DFT results

SrPt2InSn (P21/m) by DFT (r2SCAN) -> imaginary part of the dielectric constant due to interband transitions at 0.5 eV 69, imaginary part of the dielectric constant due to interband transitions at 0.75 eV 55, imaginary part of the dielectric constant due to interband transitions at 1 eV 39, imaginary part of the dielectric constant due to interband transitions at 1.25 eV 29, imaginary part of the dielectric constant due to interband transitions at 1.5 eV 25, imaginary part of the dielectric constant due to interband transitions at 2 eV 15